RPBE predicts that Mg on B's site next to N on B's site in h-BN (P63/mmc) (at the measured lattice, charge +2, C1 symmetry) has a bond length N-N (the shortest at the defect) of 1.284 Å.
PBEsol at r2SCAN's lattice gives a complex of a N atom occupying an O lattice site and a N atom occupying an O lattice site in rutile O2Sn (charge +2, C1 symmetry) a bond length N-N (at the defect) of 1.277 Å.